{"formula": "Sb₂TeS₂", "sg": "C2/m", "xc": "G0W0 with spin-orbit coupling", "computed band-gap energy [eV]": 0.75}
{"formula": "Zn5TeSe4", "sg": "I-4", "xc": "DFT-HSE06", "computed band-gap energy [eV]": 2.24}
{"formula": "Ti₄Cu₂O", "sg": "Fd3̄m", "case": "no spin", "xc": "DFT-r2SCAN", "computed band-gap energy [eV]": 0.00}
{"formula": "MgCoAs₂O₇", "sg": "C2", "xc": "r2SCAN+U", "computed band-gap energy [eV]": 3.24}